First-principles data

With r²SCAN, we obtain for a neutral In-site vacancy (site 2 of 3) in Pd6CuIn5 (#12) (supercell size: 24 atoms, reference: pure elements) (remark: doubtful) a defect formation enthalpy ΔHf of 1.66 eV.

Calculations on a neutral Pt-site vacancy (site 2 of 5) in Pt5Cu4 (#1) (supercell size: 36 atoms, chemical potential limit: Pt-rich) with r²SCAN yield a defect formation enthalpy ΔHf of 1.28 eV.

Calculations on a neutral Ga vacancy (site 2 of 5) in InGa5PAs5 (Pm) (24-atom cell, from the pure elements) with rev-vdW-DF2 (remark: doubtful: it includes the strain energy of another functional's geometry) yield a defect formation enthalpy ΔHf of 2.66 eV.

Calculations on a neutral Ge vacancy (5-fold site) in Sr2Mg4SnGe3 (P-4m2) (30-atom cell, from the pure elements) with r²SCAN yield a defect formation enthalpy ΔHf of 2.27 eV.

Calculations on a neutral Zn-site vacancy in MnZnTi2O6 (#146) (supercell size: 40 atoms, reference: pure elements) with PBEsol yield a defect formation enthalpy ΔHf of 1.43 eV.

Calculations on a neutral Ge-site vacancy (site 6 of 6) in ordered GeS0.375Se0.625 (#1) (supercell size: 32 atoms, reference: pure elements) with rVV10 yield a defect formation enthalpy ΔHf of 1.77 eV.

Calculations on a neutral Pt-on-Al antisite (5-fold site) in BaPtAl6 (P4/mmm) (32-atom cell, from the pure elements) with MS1 (remark: doubtful: it includes the strain energy of another functional's geometry) yield a defect formation enthalpy ΔHf of -1.78 eV.

Calculations on neutral interstitial Pt in Pt2NiCuAl6 (#156) (supercell size: 30 atoms, reference: pure elements) with PBEsol yield a defect formation enthalpy ΔHf of -1.68 eV.

Calculations on neutral interstitial Os in La6OsI10 (#2) (supercell size: 34 atoms, reference: pure elements) with r²SCAN yield a defect formation enthalpy ΔHf of 2.43 eV.

With PBEsol, we obtain for a neutral Cd-site vacancy in a sheet of CdZn2Se3 (supercell size: 36 atoms, reference: pure elements) (remark: doubtful) a defect formation enthalpy ΔHf of 2.23 eV.

With MACE-MPA-0 (machine-learned potential), we obtain for a neutral interstitial C atom in ordered HfAs0.5P0.5 (#160) (supercell size: 52 atoms, reference: pure elements) a defect formation enthalpy ΔHf of 2.42 eV.

Calculations on a neutral Sc antisite on the In site in ScZr9In2 (#123) (supercell size: 24 atoms, reference: pure elements) with HSE06 (remark: doubtful: it includes the strain energy of another functional's geometry) yield a defect formation enthalpy ΔHf of 1.46 eV.

Calculations on a neutral Ag-site vacancy (site 3 of 3) in MgY4Ag5 (#123) (supercell size: 40 atoms, reference: pure elements) with r²SCAN yield a defect formation enthalpy ΔHf of 1.37 eV.

With HSE06, we obtain for a neutral Sn antisite on the Se site (site 7 of 8) in a sheet of Zr2TaSnSe8 (supercell size: 36 atoms, reference: pure elements) (remark: doubtful: it includes the strain energy of another functional's geometry) a defect formation enthalpy ΔHf of 0.85 eV.

Calculations on a neutral Li-site vacancy in ordered Cs0.5Li0.5I (#129) (supercell size: 64 atoms, reference: pure elements) with AM05 (remark: doubtful: it includes the strain energy of another functional's geometry) yield a defect formation enthalpy ΔHf of 3.03 eV.

Calculations on a neutral Mo vacancy in Nb3W3Mo2 (R-3m) (32-atom cell, from the pure elements) with PET-OMAD-S (machine-learned potential) yield a defect formation enthalpy ΔHf of 3.65 eV.